According to r²SCAN, N on O's site in amorphous In-Ga-Zn oxide (In:Ga:Zn = 1:1:4) (at an O site originally bonded to Ga at 1.85 Å, Ga at 1.85 Å, Zn at 1.92 Å) (remark: a learned potential made the glass; not checked against measurements, and a related check on crystals missed; the RPA puts such levels lower in energy; one site in one model) has an E_c − ε(1-/1+) of 0.77 eV.
At the ωB97M-V//PBE0-D3(BJ) level, the gas-phase reaction RhF3 → RhF2 + F (remark: not checked against measurements; unsure, as CCSD(T) disagrees) shows a BDE at 298 K of 234.0 kJ/mol, a reaction Gibbs free energy at 298 K and 1 bar of 200 kJ/mol, a reaction Gibbs free energy at 500 K and 1 bar of 177 kJ/mol and a reaction Gibbs free energy at 700 K and 1 bar of 154 kJ/mol.
At the r2SCAN + transition-state theory with r2SCAN vibrations level, an Al vacancy (V_Al) in Al3Hf in I4/mmm (Strukturbericht D0_22) (remark: this method missed its lab check on diffusion in compounds) shows a log₁₀ of the defect's own diffusivity parallel to c (cm²/s, not multiplied by defect concentration) at 300 °C of -12.1.
According to B2GP-PLYP-D3(BJ)//ωB97X-D3(BJ), the dissociative attachment of a free electron to TaCl3Br (gas phase, products TaCl3⁻ and Br) (remark: not checked against measurements; a ground state's spin is unsure) has an E_th (thermochemical, 0 K) of 2.54 eV.
At the optB88-vdW//r2SCAN+rVV10 level, the reaction Mo(CO)5* + H2 → Mo(CO)5(H2) (which leaves the surface) on a-SiO2 surface (4.1 OH·nm⁻²) after conversion of Mo(CO)6 to Mo(CO)5* with CO evolution (surface cell area 1.45 nm²) (remark: not checked against measurements; one patch of a glass that a learned potential made; the slab has a lower form) shows a surface reaction barrier starting from the adsorbed state of 0.45 eV, a saddle-point energy relative to the isolated reactants of 0.36 eV, a ΔE_rxn (separated reactants → adsorbed products) of 0.09 eV, a ΔE_r for non-interacting reactants going to non-interacting products of 1.06 eV and a ΔE_des (gaseous product) of 0.97 eV.
At the rev-vdW-DF2//r2SCAN+rVV10 level, SiCl4 adsorbed on H-capped silicon (100)-(2×1) surface, one H on each atom of the dimers (surface cell area 1.18 nm²) (remark: not checked against measurements) shows an energy of molecular adsorption, with negative values meaning bound of -0.30 eV.
At the r2SCAN+rVV10 level, imidazole adsorbed on hydroxylated α-Al2O3(0001), with 15.3 bridging OH per nm² (coverage 0.73 per nm², intact) (remark: not checked against measurements) shows an adsorbate binding energy E_b (more negative = stronger binding) of -0.69 eV.
At the r²SCAN level, an O atom (bonded to 1 In, 1 Ga and 1 Zn; 2.90 Å from the defect) at interstitial H (charge -1; as H on metal; nearest metals In at 1.8 Å, In at 2.0 Å, In at 3.3 Å, Zn at 3.4 Å and Ga at 3.4 Å) in low-density amorphous InGaZnO4 (5.53 g/cm³) (remark: such values missed their lab check; a learned potential made the glass; usually not the lowest form at this charge; the sign means little, as η is near 1) shows an oxygen-17 quadrupolar coupling C_Q of -2.72 MHz and a quadrupolar asymmetry of 0.91.
According to RPBE on r2SCAN geometries, W diffusing by the vacancy mechanism in Ti2CN in I4_1/amd (ordered compound, not a random alloy, X_Ti–V_Ti pair (X = migrating atom)) (remark: the same calculation in r2SCAN missed its lab check; diffusion in real samples may be far faster) has an E_a for diffusion, equilibrium c_v, vs. bulk Ti of 9.35 eV.
According to rev-vdW-DF2, SiHCl/Mo5Si3(110) (Si-terminated) has a net Bader charge of the adsorbate of -0.19 e, a change in work function due to adsorption of one adsorbate per 1.01 nm² of 0.36 eV and a highest-frequency harmonic mode of the adsorbate of 2090 1/cm.
According to ωB97M-V/SMD//B3LYP-D4, the aqueous reaction HBr + In(OH)2(OIn(OH)2(H2O))(H2O) → InBr(OH)2(H2O) + In(OH)3(H2O) (undissociated molecules at 1 mol/L in pure water, no explicit solvent) (remark: checked against only a few measurements) has a Δ_rG(25 °C) of -72.5 kJ/mol and an electronic energy change of the reaction of -52.2 kJ/mol.
At the B2GP-PLYP-D3(BJ)//ωB97X-D3(BJ) level, the gas-phase dissociative electron attachment e⁻ + ZrCp(NMe2)2 → Zr(NMe2)2⁻ + Cp (remark: not checked against measurements; spin-contaminated) shows an E_th (thermochemical, 0 K) of 4.33 eV.
According to rev-vdW-DF2, CH3NHC(ads) → CH2NHC(ads) + H(ads) on the Ru(10-11) surface (remark: this method missed its lab check) has a transition-state energy relative to the adsorbed reactant of 0.79 eV.
At the optB88-vdW//r2SCAN+rVV10 level, MoO2Cl2 adsorbed on bare (110) face of molybdenum (surface cell area 1.12 nm²) (remark: not checked against measurements; a structure isn't fully relaxed; the adsorbed molecule has a nearly broken bond) shows an energy of molecular adsorption, with negative values meaning bound of -4.52 eV.
According to r2SCAN + T-matrix and Boltzmann transport, substitutional As on the N site (As_N) in boron nitride in F-43m (with 1 × 10²⁰ cm⁻³ of charge-neutral defects) (remark: this method missed its lab check) has a phonon thermal conductivity at 200 K of 522 W/m·K, a phonon thermal conductivity at 400 K of 293 W/m·K and a phonon thermal conductivity at 600 K of 247 W/m·K.
According to r²SCAN, the Ar interstitial (Ar_i) in titanium mononitride in Fm-3m (another low site, Ar takes a site of N and pushes that atom out, Ar next to 4 N and 6 Ti, host N displaced off the lattice sites, 0.55 Å from the nearest ideal N site) (remark: not checked against measurements; the small cell strains the interstitial, raising its energy) has a relative energy (above r2SCAN's most stable site, which has Ar next to 6 N and 6 Ti, host N displaced off the lattice sites; without zero-point energy) of 0.07 eV.
According to binary-encounter-Bethe (BEB) theory on Hartree-Fock orbitals with an ωB97M-V threshold, gaseous AsCl2 (name: arsenic dichloride) (remark: not checked against measurements) has a total cross section for ionization by electron impact at 10 eV of 0.153 Å², a total cross section for ionization by electron impact at 12 eV of 0.409 Å², a total cross section for ionization by electron impact at 15 eV of 1.55 Å², a total cross section for ionization by electron impact at 20 eV of 4.05 Å², a total cross section for ionization by electron impact at 30 eV of 7.20 Å² and a total cross section for ionization by electron impact at 50 eV of 9.53 Å².
According to r²SCAN, a Zn atom (bonded to 4 O; 3.33 Å from the defect) at an O vacancy (charge 0; the missing O was bonded to 1 Ga and 3 Zn; nearest metals Zn at 1.3 Å, Zn at 1.6 Å, Zn at 1.8 Å, Ga at 2.3 Å and Zn at 3.3 Å) in amorphous Ga-Zn oxide (Ga:Zn = 1:5) (remark: such values missed their lab check; a learned potential made the glass) has a C_Q(⁶⁷Zn) of 27.0 MHz and a quadrupolar asymmetry of 0.78.
According to r2SCAN+rVV10, magnesium- and hafnium-codoped wurtzite AlN, with 16.7% and 16.7% of cation sites occupied, respectively ((0001)-oriented film at +3% biaxial strain, single Al32Mg8Hf8N48 special quasirandom structure) has a mean net Bader charge of Al of 2.49 e, a mean net Bader charge of Mg of 1.70 e, a mean net Bader charge of Hf of 2.35 e and a mean net Bader charge of N of -2.34 e.
According to DFT-LDA, non-polar orthorhombic (Pbcn) HfO2 with Al on 6.25% of the cation sites and compensating vacancies on 1.56% of the O sites, with the dopants filling adjacent cation planes in turn, normal to the polar phase's c axis (Hf30Al2O63 supercell, cell shape and volume relaxed to zero stress) (remark: not checked against measurements) has a minimum pseudocubic lattice parameter of 4.866 Å, an intermediate edge length of the pseudocubic cell of 5.120 Å and a largest pseudocubic lattice parameter of 5.607 Å.
At the HSE level, Fe at a substitutional site (Fe_Ge) in diamond-cubic germanium (total spin moment of 5 μB in the -1 charge state and 4 μB in the -2 charge state) (remark: such values missed their lab check) shows a reorganisation energy λ for q = -1, starting at the q = -2 equilibrium geometry of 0.04 eV, a HR factor, q = -1, starting at the q = -2 geometry of 1.9, an effective phonon energy at charge -1, -1/-2 configuration coordinate of 19 meV, a reorganisation energy λ for q = -2, starting at the q = -1 equilibrium geometry of 0.04 eV, a HR factor, q = -2, starting at the q = -1 geometry of 1.9 and an effective phonon energy at charge -2, -1/-2 configuration coordinate of 19 meV.
At the harmonic transition-state theory on RPBE//rev-vdW-DF2 level, the formation of Al(Me-amd)(C2H5)* and C2H5* from Al(Me-amd)(C2H5)2* at the Al/Rh-terminated (110) surface of RhAl (Me-amd: N,N'-dimethylacetamidinate) shows a log10 k_b (s⁻¹ per site, unit coverages) at 300 °C of 5.2 and a common logarithm of the reaction probability per molecule striking the surface from the gas at 300 °C of -12.2.
According to rev-vdW-DF2, Sn(NMe2)4 adsorbed on bare Pt(111) (non-dissociative adsorption, θ = 0.94 nm⁻²) (remark: partly dissociated, with a bond stretched by over 18%) has a length of the shortest adsorbate-to-surface Sn-Pt bond of 2.75 Å.
According to r2SCAN on HSE06 geometries, substitutional Y on the Si site (Y_Si) in 4H-silicon carbide in P6_3mc (4H polytype, charge 0, spin 1/2, on the quasi-cubic site of Si, about Cs symmetry, nucleus: C with 4 Si at 1.86 to 1.89 Å, 2.91 Å from the atom with the most spin, mean of 2 alike) has a N↑ − N↓ in the atom's Voronoi cell of 0.014 electrons.
According to vdW-DF2, acetone adsorbed on bare β-Mo2N(001) (non-dissociative adsorption, θ = 0.69 nm⁻²) (remark: the surface is metastable, as it has a lower form) has a length of the shortest adsorbate-to-surface O-Mo bond of 2.19 Å.
According to PBE0-D3(BJ), the gas-phase reaction Ga(NEt2)3 + HF → GaF(NEt2)2 + HNEt2 (remark: not checked against measurements) has a ΔH_298K for the reaction of -62.1 kJ/mol and an entropy of reaction at 298 K and 1 bar of 58 J/(mol K).
According to PBE0-D3(BJ)/SMD//B3LYP-D4, the aqueous cleavage of the Si-N bond of Si(NH2)3-NHSiH3 (a cluster model of silicon nitride) by HO2⁻ (keeping its O-O bond) (3 further explicit waters, etchant at 1 mol/L, associative path) (remark: this method missed its lab check; the change with temperature is unreliable; ωB97M-V's Si-N barriers are far below those from measured etch rates) has a log10 k (Eyring, per bond, k in s⁻¹, 80 °C, 1 M etchant) of 2.9.
According to scalar-relativistic r2SCAN, an isolated pair of neutral In and W atoms (lowest electronic state found, the interaction energy over the bare nuclei's repulsion) (remark: not checked against measurements) has a screening function of the repulsive pair potential at 0.9 Å of 0.00750 and a screening function of the repulsive pair potential at 1 Å of 0.00523.
At the optB86b-vdW level, a bilayer of MoSSe (S-Mo-Se from the bottom) in AbA CaC stacking (sites lettered from the bottom, anions in capitals) (remark: not checked against measurements) shows a vacuum-aligned VBM (upper-side vacuum) of -4.654 eV and a CBM vs. vacuum (top surface) of -3.787 eV.
At the DFT-LDA level, 4-layer MoS2 with AbA BcB CaC AcA stacking (stacking listed bottom to top, anions in uppercase) (remark: not checked against measurements) shows a calculated E_g of 0.84 eV.
According to DD-r2SCAN, the H interstitial (H_i) in cubic yttria in Ia-3 (ground-state structure at each charge state q) (remark: not checked against measurements) has a relaxation volume at charge +1, Fermi level at the top of the valence band of 2.5 Å3, a V_rel (q = +1, E_F = CBM) of 7.1 Å3, a lowest (most negative or least positive) strain derivative of the formation energy among defect orientations, (001) biaxial tension, charge state +1, Fermi level at the valence band maximum of -44 meV/%, a maximum dE_f/dε over defect orientations for biaxial tensile strain in the (001) plane, q = +1, E_F at the VBM of 15 meV/%, a strain sensitivity of the defect formation energy under [110] uniaxial tensile stress, signed minimum over orientations (q = +1, Fermi level at VBM) of -29 meV/% and a maximum strain derivative of the defect formation energy over orientations, uniaxial tension along [110], charge state +1, Fermi level at the VBM of 17 meV/%.
According to PBE0-D3(BJ), the gas-phase reaction BH2(OiPr) → BH + iPrOH (remark: not checked against measurements) has a ΔH_298K for the reaction of 517.7 kJ/mol and an entropy of reaction at 298 K and 1 bar of 150 J/(mol K).